First-principles data

Task: estimate the PET-OMat-S (machine-learned potential) result for Nb₂ZrN [P4/nmm, no. 129].
Answer: stiffness matrix element C44 31.59 GPa, isotropic Poisson ratio (VRH) 0.373, aggregate compressional wave velocity VP 5.697 km/s, transverse elastic wave velocity in the polycrystal 2.566 km/s and ΘD (elastic) 345.0 K

Q: What does PET-OMat-S (machine-learned potential) give for Ni₃ScB₂ [P6/mmm, no. 191]?
A: The stiffness matrix element C44 is 119.5 GPa, the isotropic Poisson ratio (VRH) is 0.275, the aggregate compressional wave velocity VP is 7.376 km/s, the transverse elastic wave velocity in the polycrystal is 4.110 km/s and the ΘD (elastic) is 623.2 K.

Task: estimate the PET-OMat-S (machine-learned potential) result for AgCo₂Ge₄ [R3̄m, no. 166].
Answer: stiffness matrix element C44 38.10 GPa, isotropic Poisson ratio (VRH) 0.323, aggregate compressional wave velocity VP 4.600 km/s, transverse elastic wave velocity in the polycrystal 2.350 km/s and ΘD (elastic) 309.8 K

Q: What does PET-OMat-S (machine-learned potential) give for AgFeCaSi₂ [I4̄m2, no. 119] (remark: not the ground state)?
A: The stiffness matrix element C44 is 52.08 GPa, the isotropic Poisson ratio (VRH) is 0.272, the aggregate compressional wave velocity VP is 5.487 km/s, the transverse elastic wave velocity in the polycrystal is 3.072 km/s and the ΘD (elastic) is 392.0 K.

Task: estimate the PET-MAD-S 1.6 (machine-learned potential) result for MoV₃C₄ [I4/mmm, no. 139].
Answer: stiffness matrix element C44 130.5 GPa, isotropic Poisson ratio (VRH) 0.230, aggregate compressional wave velocity VP 8.382 km/s, transverse elastic wave velocity in the polycrystal 4.964 km/s and ΘD (elastic) 776.8 K

Q: What does SevenNet-l3i5 (machine-learned potential) give for CoTa [P4/mmm, no. 123] (on the lattice of TaPd)?
A: The stiffness matrix element C44 is 39.58 GPa, the isotropic Poisson ratio (VRH) is 0.414, the aggregate compressional wave velocity VP is 3.153 km/s, the transverse elastic wave velocity in the polycrystal is 1.210 km/s and the ΘD (elastic) is 160.6 K.

Task: estimate the PET-OMat-S (machine-learned potential) result for NbCsCl₃ [P6₃/mmc, no. 194].
Answer: stiffness matrix element C44 13.19 GPa, isotropic Poisson ratio (VRH) 0.176, aggregate compressional wave velocity VP 2.956 km/s, transverse elastic wave velocity in the polycrystal 1.853 km/s and ΘD (elastic) 196.6 K

Q: What does DFT-PBEsol give for NiAgAs [F-43m]?
A: The stiffness matrix element C44 is 5.32 GPa, the isotropic Poisson ratio (VRH) is 0.463, the aggregate compressional wave velocity VP is 4.048 km/s, the transverse elastic wave velocity in the polycrystal is 1.063 km/s and the ΘD (elastic) is 143.6 K.

Q: What does PET-MAD-S 1.6 (machine-learned potential) give for ScAgSe₂ [P3m1, no. 156]?
A: The stiffness matrix element C44 is 5.99 GPa, the isotropic Poisson ratio (VRH) is 0.394, the aggregate compressional wave velocity VP is 3.860 km/s, the transverse elastic wave velocity in the polycrystal is 1.616 km/s and the ΘD (elastic) is 189.0 K.

Task: estimate the PET-OMat-S (machine-learned potential) result for Cd₆Mg₂S₅Se₃ [P3m1, no. 156].
Answer: stiffness matrix element C44 15.04 GPa, isotropic Poisson ratio (VRH) 0.346, aggregate compressional wave velocity VP 4.085 km/s, transverse elastic wave velocity in the polycrystal 1.983 km/s and ΘD (elastic) 221.8 K

Q: What does DFT-r2SCAN give for LiCa [Pm3̄m, no. 221]?
A: The stiffness matrix element C44 is 11.23 GPa, the isotropic Poisson ratio (VRH) is 0.266, the aggregate compressional wave velocity VP is 4.860 km/s, the transverse elastic wave velocity in the polycrystal is 2.747 km/s and the ΘD (elastic) is 286.0 K.

Task: estimate the PET-OMat-S (machine-learned potential) result for PbSrBa [P4/nmm, no. 129].
Answer: stiffness matrix element C44 8.35 GPa, isotropic Poisson ratio (VRH) 0.260, aggregate compressional wave velocity VP 2.477 km/s, transverse elastic wave velocity in the polycrystal 1.411 km/s and ΘD (elastic) 131.5 K